Simulation summary

DFT-r2SCAN run on FeNiPt2 (space group P4/mmm), +0.5% biaxial strain in the (001) plane finished: mean atomic volume = 13.6 Å³ per atom
DFT-PBEsol run on Br6K2LaRb (space group R3), -1% biaxial strain in the (0001) plane finished: energy difference ΔE with respect to the unstrained lattice = 0.469 meV per atom, average in-plane stress (tensile positive) = -0.183 GPa